According to GGA-PBE, the (010) surface of Be3Zn3S4Se2 [Cm] (16.8 Å film) has a CBM depth below vacuum of 3.33 eV.
At the r²SCAN level, a sheet of Cr2Cl3Br3 (remark: doubtful) shows a CBM depth below vacuum of 4.75 eV.
At the GGA-PBE level, a (10-10) slab of trigonal F6Rb2Sn [#164] (5.4 Å slab) shows a CBM depth below vacuum of 1.79 eV.
According to GGA-PBEsol, an atomically thin sheet of Al2STe (remark: doubtful) has a CBM depth below vacuum of 3.88 eV.
At the GGA-PBE level, a (100) slab of monoclinic Pb6S3SeTe2 [#12] (19.8 Å slab) shows a CBM depth below vacuum of 4.04 eV.
According to PBE0@PBE, a (11-20) slab of rhombohedral Al2PSb [#160] (8.3 Å slab) has a CBM depth below vacuum of 3.64 eV.
At the SCAN level, an atomically thin sheet of HfRe2S3Se3 (remark: doubtful) shows a CBM depth below vacuum of 4.85 eV.
According to PBE+D3(BJ), a (100) slab of orthorhombic O4SiSn [#31] (7.4 Å slab) has a CBM depth below vacuum of 5.74 eV.
According to PBE+D3(BJ), an atomically thin sheet of rhombohedral In2SeTe [#160] (1 layer thick) (remark: doubtful) has a CBM depth below vacuum of 4.14 eV.
At the rev-vdW-DF2 level, a sheet of PtAsF [P3m1] (2 layers) (remark: doubtful) shows a CBM depth below vacuum of 4.38 eV.
According to PBE0, a (11-20) slab of geikielite (MgO3Ti) [#148] (10.2 Å slab) has a CBM depth below vacuum of 3.02 eV.
According to GGA-PBE, the (110) surface of tetragonal zircon BiVO4 [I41/amd] (7.8 Å film) has a CBM depth below vacuum of 5.32 eV.
According to GGA-PBE, a (100) slab of tetragonal HfO2 [#137] (9.0 Å slab) has a CBM depth below vacuum of 1.93 eV. Experimentally, HfO2 (phase not stated) has an electron affinity of 2.7 eV.
At the r2SCAN+D4 level, a (010) slab of monoclinic HNaO (6.7 Å slab) shows a CBM depth below vacuum of 1.11 eV.
According to HSE06@PBE, a (11-20) slab of hexagonal C2SiZr [#186] (5.0 Å slab) has a CBM depth below vacuum of 3.30 eV.
According to HSE, the (110) surface of Na2Mg2SbAs [Pmma] (9.0 Å film) has a CBM depth below vacuum of 2.90 eV.